First-principles data

| Compound | Symmetry | Functional | Remark | Result |
|---|---|---|---|---|
| CdInGaTe4 | I-4, tetragonal | PET-OMat-S (machine-learned potential) | - | VRH shear modulus G 13.45 GPa; VRH Young's modulus 33.67 GPa; elastic constant C11 34.04 GPa; elastic constant C12 17.35 GPa; elastic constant C13 16.80 GPa; elastic constant C33 33.11 GPa |
| CsRbK2Cd4As4 | C2/m, monoclinic | DFT (r2SCAN) | - | VRH shear modulus G 18.84 GPa; VRH Young's modulus 46.48 GPa; max. Γ phonon freq. (computed cell) 202.4 cm-1; E_mix (ref. RbKCd2As2 and CsKCd2As2, both P-3m1) 2.979 meV atom⁻¹; Poisson's ratio ν_H in the Hill approximation 0.233; longitudinal wave velocity of the polycrystalline aggregate 3.450 km s⁻¹ |
| Mg2AuN | R-3m, rhombohedral | PET-OMat-S (machine-learned potential) | - | VRH shear modulus G 37.91 GPa; VRH Young's modulus 98.50 GPa; elastic constant C11 152.8 GPa; elastic constant C12 38.91 GPa; elastic constant C13 56.57 GPa; elastic constant C33 126.3 GPa |
| HfZrPtSe3STe2 | Cm, monoclinic | PET-OMat-S+D3(BJ) (machine-learned potential) | - | VRH shear modulus G 24.17 GPa; VRH Young's modulus 59.44 GPa; max. Γ phonon freq. (computed cell) 370.3 cm-1; Poisson's ratio ν_H in the Hill approximation 0.230 |
| CsNbS2 | P-6m2, hexagonal | PET-MAD-S 1.6 (machine-learned potential) | - | VRH shear modulus G 44.75 GPa; VRH Young's modulus 112.2 GPa; elastic constant C11 145.5 GPa; elastic constant C12 49.89 GPa; elastic constant C13 31.59 GPa; elastic constant C33 164.9 GPa |
| Mo2PtNi | Pmmm, orthorhombic | PET-OMAD-S (machine-learned potential) | - | VRH shear modulus G 105.2 GPa; VRH Young's modulus 278.5 GPa; Poisson's ratio ν_H in the Hill approximation 0.324; longitudinal wave velocity of the polycrystalline aggregate 5.505 km s⁻¹; shear sound speed (polycrystalline) 2.809 km s⁻¹; Debye temperature derived from elastic moduli 389.9 K |
| RbK3Na4S4 | I4mm, tetragonal | DFT (PBEsol) | - | VRH shear modulus G 13.41 GPa; VRH Young's modulus 34.14 GPa; max. Γ phonon freq. (computed cell) 240.0 cm-1; E_mix (ref. KNaS and RbNaS, both P4/nmm) 2.179 meV atom⁻¹; Poisson's ratio ν_H in the Hill approximation 0.273; longitudinal wave velocity of the polycrystalline aggregate 4.353 km s⁻¹ |
| barium aluminum tantalate | Fm-3m, cubic | DFT (r2SCAN) | - | VRH shear modulus G 106.2 GPa; VRH Young's modulus 265.9 GPa; elastic constant C11 272.9 GPa; elastic constant C12 131.8 GPa; elastic constant C44 139.7 GPa; max. Γ phonon freq. (computed cell) 785.2 cm-1 |
| NaAsTe2 | R-3m, rhombohedral | PET-OMat-S (machine-learned potential) | - | VRH shear modulus G 15.96 GPa; VRH Young's modulus 40.80 GPa; elastic constant C11 61.63 GPa; elastic constant C12 18.63 GPa; elastic constant C13 19.89 GPa; elastic constant C33 40.74 GPa |
| CuAg3Ge2Se2Te4 | P1, triclinic | DFT (PBEsol) | - | VRH shear modulus G 15.06 GPa; VRH Young's modulus 41.23 GPa; max. Γ phonon freq. (computed cell) 235.2 cm-1; E_mix (ref. Ag2GeSeTe2 and Cu2GeSeTe2, both Cmc21) 2.563 meV atom⁻¹; Poisson's ratio ν_H in the Hill approximation 0.369; longitudinal wave velocity of the polycrystalline aggregate 3.452 km s⁻¹ |
| CuInBr4 | I-4, tetragonal | DFT (PBEsol) | - | VRH shear modulus G 5.32 GPa; VRH Young's modulus 12.89 GPa; elastic constant C11 10.52 GPa; elastic constant C12 2.79 GPa; elastic constant C13 7.49 GPa |
| Sc5Ru | C2/m, monoclinic | PET-MAD-S 1.6 (machine-learned potential) | - | VRH shear modulus G 37.26 GPa; VRH Young's modulus 93.52 GPa; Poisson's ratio ν_H in the Hill approximation 0.255; longitudinal wave velocity of the polycrystalline aggregate 5.273 km s⁻¹; shear sound speed (polycrystalline) 3.025 km s⁻¹; Debye temperature derived from elastic moduli 356.2 K |
| Ti6PdSn2 | P-62m | MACE-MPA-0 (machine-learned potential) | - | VRH shear modulus G 39.75 GPa; VRH Young's modulus 107.9 GPa; elastic constant C11 172.6 GPa; elastic constant C12 111.8 GPa; elastic constant C13 106.8 GPa; elastic constant C33 148.7 GPa |
| Cu2GaBS4 | I-4, tetragonal | PET-OMAD-S (machine-learned potential) | - | VRH shear modulus G 45.69 GPa; VRH Young's modulus 118.8 GPa; elastic constant C11 138.1 GPa; elastic constant C12 79.86 GPa; elastic constant C13 79.53 GPa; elastic constant C33 140.5 GPa |
| Sr2CuSn3 | Cm | MACE-MPA-0 (machine-learned potential) | - | VRH shear modulus G 15.10 GPa; VRH Young's modulus 39.94 GPa; Poisson's ratio ν_H in the Hill approximation 0.322; longitudinal wave velocity of the polycrystalline aggregate 3.127 km s⁻¹; shear sound speed (polycrystalline) 1.601 km s⁻¹; Debye temperature derived from elastic moduli 176.0 K |
| In3GaAs3Sb | R3m, rhombohedral | MACE-MPA-0 (machine-learned potential) | - | VRH shear modulus G 21.30 GPa; VRH Young's modulus 55.91 GPa; elastic constant C11 84.88 GPa; elastic constant C12 35.26 GPa; elastic constant C13 29.19 GPa; elastic constant C33 90.96 GPa |
| Zr6CuAg | Pm-3, cubic | MACE-MPA-0 (machine-learned potential) | - | VRH shear modulus G 37.77 GPa; VRH Young's modulus 102.1 GPa; elastic constant C11 182.5 GPa; elastic constant C12 80.83 GPa; elastic constant C44 30.92 GPa; Poisson's ratio ν_H in the Hill approximation 0.352 |
| Cr3WCu4Al4 | I4mm, tetragonal | MACE-MPA-0 (machine-learned potential) | - | VRH shear modulus G 74.48 GPa; VRH Young's modulus 194.6 GPa; max. Γ phonon freq. (computed cell) 309.3 cm-1; E_mix (ref. CrCuAl and WCuAl, both P4/nmm) 15.41 meV atom⁻¹; Poisson's ratio ν_H in the Hill approximation 0.306; longitudinal wave velocity of the polycrystalline aggregate 5.994 km s⁻¹ |
| Na3In3Se2S4 | C2/m, monoclinic | PET-OMAD-S (machine-learned potential) | - | VRH shear modulus G 23.65 GPa; VRH Young's modulus 60.33 GPa; max. Γ phonon freq. (computed cell) 266.6 cm-1; E_mix (ref. NaInSe2 and NaInS2, both P-3m1) 6.024 meV atom⁻¹; Poisson's ratio ν_H in the Hill approximation 0.275; longitudinal wave velocity of the polycrystalline aggregate 4.160 km s⁻¹ |
| SbGaTe3 | P21/m | rVV10 | - | VRH shear modulus G 12.32 GPa; VRH Young's modulus 32.61 GPa; Poisson's ratio ν_H in the Hill approximation 0.323 |
| CaReBr5Cl | P1, triclinic | rVV10 | not the ground state | VRH shear modulus G 6.82 GPa; VRH Young's modulus 17.80 GPa; maximum local spin moment 1.996 μB; Poisson's ratio ν_H in the Hill approximation 0.305 |
| BaCdCu2P2 | P-3m1, trigonal | hybrid DFT (HSE06) | - | VRH shear modulus G 31.89 GPa; VRH Young's modulus 83.91 GPa; elastic constant C11 156.1 GPa; elastic constant C12 48.35 GPa; elastic constant C13 46.00 GPa; elastic constant C33 103.6 GPa |
| CrAu5 | Cmmm, orthorhombic | MACE-MPA-0 (machine-learned potential) | - | VRH shear modulus G 26.64 GPa; VRH Young's modulus 74.89 GPa; Poisson's ratio ν_H in the Hill approximation 0.406; longitudinal wave velocity of the polycrystalline aggregate 3.221 km s⁻¹; shear sound speed (polycrystalline) 1.284 km s⁻¹; Debye temperature derived from elastic moduli 166.0 K |
| In6PSb2As3 | C2, monoclinic | PET-MAD-S 1.6 (machine-learned potential) | - | VRH shear modulus G 23.61 GPa; VRH Young's modulus 61.58 GPa; max. Γ phonon freq. (computed cell) 286.8 cm-1; E_mix (ref. In6PAs5 and In6PSb5, both C222) 14.47 meV atom⁻¹; Poisson's ratio ν_H in the Hill approximation 0.304; theoretical Vickers hardness (H_v, empirical model) 3.566 GPa |
| Mg2CdNd | Fm-3m, cubic | hybrid DFT (HSE06) | - | VRH shear modulus G 24.11 GPa; VRH Young's modulus 66.30 GPa; elastic constant C11 109.0 GPa; elastic constant C12 77.95 GPa; elastic constant C44 32.41 GPa; max. Γ phonon freq. (computed cell) 211.7 cm-1 |
| ZnCd2HgS4 | P-42m, tetragonal | Stillinger-Weber (force field) | - | VRH shear modulus G 32.87 GPa; VRH Young's modulus 84.58 GPa; max. Γ phonon freq. (computed cell) 413.9 cm-1; E_mix (ref. Cd3HgS4 and Zn3HgS4, both P-43m) 12.47 meV atom⁻¹; Poisson's ratio ν_H in the Hill approximation 0.287; longitudinal wave velocity of the polycrystalline aggregate 4.495 km s⁻¹ |
| InGaSSe | Pm, monoclinic | PET-MAD-S 1.6+D3(BJ) (machine-learned potential) | - | VRH shear modulus G 18.13 GPa; VRH Young's modulus 46.22 GPa; Poisson's ratio ν_H in the Hill approximation 0.275 |
| Pb3S2Se | Cmcm, orthorhombic | PET-OMAD-S (machine-learned potential) | - | VRH shear modulus G 23.97 GPa; VRH Young's modulus 62.29 GPa; Poisson's ratio ν_H in the Hill approximation 0.300; longitudinal wave velocity of the polycrystalline aggregate 3.247 km s⁻¹; shear sound speed (polycrystalline) 1.737 km s⁻¹; Debye temperature derived from elastic moduli 193.4 K |
| CsNaGe2F6 | Pm | DFT (PBEsol) | - | VRH shear modulus G 4.01 GPa; VRH Young's modulus 10.30 GPa; Poisson's ratio ν_H in the Hill approximation 0.285; longitudinal wave velocity of the polycrystalline aggregate 2.117 km s⁻¹; shear sound speed (polycrystalline) 1.161 km s⁻¹ |
| TaPt2Ni | I4/mmm, tetragonal | SevenNet-l3i5 (machine-learned potential) | - | VRH shear modulus G 52.52 GPa; VRH Young's modulus 145.9 GPa; elastic constant C11 259.1 GPa; elastic constant C12 204.4 GPa; elastic constant C13 189.3 GPa; elastic constant C33 287.3 GPa |
| Rb4HI2Cl | Cmmm, orthorhombic | MACE-MPA-0 (machine-learned potential) | - | VRH shear modulus G 5.44 GPa; VRH Young's modulus 14.04 GPa; max. Γ phonon freq. (computed cell) 696.0 cm-1; Poisson's ratio ν_H in the Hill approximation 0.291; longitudinal wave velocity of the polycrystalline aggregate 2.454 km s⁻¹; shear sound speed (polycrystalline) 1.333 km s⁻¹ |
| In6AlN7 | I-4m2, tetragonal | DFT (PBEsol) | - | VRH shear modulus G 58.50 GPa; VRH Young's modulus 154.5 GPa; elastic constant C11 241.5 GPa; elastic constant C12 67.38 GPa; elastic constant C13 122.4 GPa; elastic constant C33 183.6 GPa |